First-principles data

alpha-lithium aluminum hexahydride by HSE06 → computed minimum direct band gap 4.91 eV, calculated density 1.04 g/cm^3, decomposition energy ΔEd (compound minus competing phases) -14 meV atom⁻¹ [experiment: density 1.02 g/cm³]
tetragonal Cs3PdF5 (201) surface (P4/mbm) by r2SCAN+rVV10 → surface energy σ 0.35 J m-2